- Nb2GaN (No. 194), (10-10) face, 10.8 Å thick film: DFT (PBEsol) density of electronic states g(E) within roughly 0.2 eV on either side of the Fermi level 0.550 states/eV per atom
- YIr4Ga6, (001)-oriented film, thickness ≈ 9 Å, indices referred to the ordered cell: DFT (r2SCAN) density of electronic states g(E) within roughly 0.2 eV on either side of the Fermi level 0.490 states/eV per atom
- PdCuIn4 (No. 97), (100) face, 9.9 Å thick film: DFT (r2SCAN) (remark: doubtful) density of electronic states g(E) within roughly 0.2 eV on either side of the Fermi level 0.404 states/eV per atom
- Sc4Ru2ZnGa (No. 166): hybrid DFT (HSE06) density of electronic states g(E) within roughly 0.2 eV on either side of the Fermi level 0.420 states/eV per atom